Computed values

Compound; Case; Theory; Remark; Quadrupole coupling eQVzz/h of ⁴⁵Sc [MHz]
α-quartz SiO₂; Sc_Si, charge 0, spin 1/2, about C1 symmetry, nucleus: Sc with 4 O at 1.89 to 2.11 Å, part of the defect, 2.11 Å from the atom with the most spin; r²SCAN on HSE06 geometries; "not checked against measurements; HSE06, which gave the structure, may spread the hole too far"; -44.3
diamond cubic Si; Scᵢ, charge 0, spin 3/2, about Td symmetry, nucleus: Sc with 10 Si at 2.50 to 2.79 Å, part of the defect and with the most spin; DD-PBE0 on HSE06 geometries; "not checked against measurements; the ground state is unsure; sensitive to the k-mesh"; 0.00